optB86b-vdW run on AgCuZn4 (C2/m, No. 12) finished: density of states within about 0.2 eV of the Fermi level = 0.211 states/eV per atom
rVV10 run on C3H3BrN2O3 (P2_1/m, No. 11) finished: lowest optical phonon at the zone centre (negative if imaginary) = 38.66 cm⁻¹
PET-OMAD-S (machine-learned potential) run on YZnSn2 (P4/nmm, No. 129) finished: volume = 22 Å³ per atom
DFT-PBEsol run on Ag2ClI (P3m1, No. 156), +1.5% uniaxial strain along [11-20] finished: lattice constant a = 4.377 Å, lattice constant c = 7.025 Å, density = 5.325 g/cm³, mean distance to the nearest neighbour = 2.618 Å, shortest distance from Ag to its first shell of neighbours = 2.553 Å, longest distance from Ag to its first shell of neighbours = 2.781 Å
MACE-MPA-0 (machine-learned potential) run on Fe6PtPdMn2 (P4mm, No. 99) finished: shear modulus (Hill average) = 64.93 GPa, Young's modulus (Hill average) = 168.5 GPa, elastic constant C11 = 250.4 GPa, elastic constant C12 = 24.06 GPa, elastic constant C13 = 132.8 GPa, elastic constant C33 = 185.0 GPa
DFT-r2SCAN run on Y2Ag2ZrSnS8 (C2/m) (remark: doubtful: the gap is so narrow that the bands may be inverted) finished: electron effective mass = 0.28 electron masses
DFT-HSE06 run on Ag3In2Sn3 (R-3m) (remark: doubtful: it relaxed to a cell whose proportions differ from the given one's by over 8%; without LO-TO splitting) finished: highest zone-center phonon = 178 cm⁻¹
PET-OMat-S (machine-learned potential) run on Ta2Ru5Co (P4/mmm), -3% biaxial strain in the (100) plane finished: energy relative to the unstrained cell = 27.44 meV/atom, mean in-plane stress, positive in tension = -11.08 GPa